First-principles data

| Formula | Space group | System | Method | ΔE_ads(HCOO) at the HSE06-D4 level [eV] |
|---|---|---|---|---|
| La2Cu4Ge3As | P4mm | (103)-oriented surface | the study of adsorption in HSE06+D4 (starting from r2SCAN's structures) | -2.73 |